cubic NiPt3Si8 (space group Pm-3m, No. 221) | WC (remark: doubtful) | n at 589 nm 3.565 | Im(ñ) at 589 nm 2.120
tetragonal Au3Al (space group I4/mmm, No. 139) | r²SCAN | n at 589 nm 1.908 | Im(ñ) at 193 nm 1.480